DFT results

CaSm2Ga2O7 (Cc) by r²SCAN => energy of formation -2.98 eV/atom
Sm2Ge2O7 (Fd-3m, No. 227) by HSE06 (remark: 4f levels left out) => calculated band gap 4.73 eV
RhMnB2 (Amm2, No. 38) by r²SCAN => energy of formation -0.36 eV/atom
CoY2P (P63/mmc, No. 194) by r²SCAN => volume 22.4 Å³/atom
Zn3Be12Cu8Zr2Sc4 (I4/mmm, No. 139), (110) surface plane by r²SCAN => surface energy 2.00 J/m2
BeLi2SiSe4 (Pc, No. 7), (032) surface plane by r²SCAN (remark: perhaps lowered by a distortion) => surface energy 0.36 J/m2
Pt2Ag2O7 (Fd-3m, No. 227) by r²SCAN => bulk modulus 183 GPa
Ba3HgNb2O9 (P-3m1), (10-12) surface by r²SCAN => surface energy 0.78 J/m2
W3ZrSr2Ba2O6N6 (R-3m, No. 166) by HSE06 => calculated band gap 0.21 eV
Pt2Te (P63/mmc) by r²SCAN => shear modulus 48 GPa, Young's modulus 132 GPa
Y2La3Ge3 (P63/mcm, No. 193), (10-11) surface plane by r²SCAN => surface energy 0.96 J/m2
InCo2Dy (Pmma, No. 51), (001) surface plane by r²SCAN => work function 4.03 eV